Q: What does r2SCAN meta-GGA give for the (100) facet of zinc sulfate [I$\bar{4}$, tetragonal]?
A: The ionisation energy is 8.70 eV.

Task: estimate the r2SCAN meta-GGA result for Mn$_9$Co$_8$Al$_{18}$Ge [C2/m, monoclinic].
Answer: B$_0$ 108 GPa

Task: estimate the r2SCAN+rVV10 result for ZnInGeSb$_3$ [Cm, monoclinic].
Answer: average volume per atom 30.2 Å^3/atom

Q: What does DFT-LDA give for Hf$_2$InN [P6$_3$/mmc, hexagonal]?
A: The magnetic moment is 0.00 μB per atom.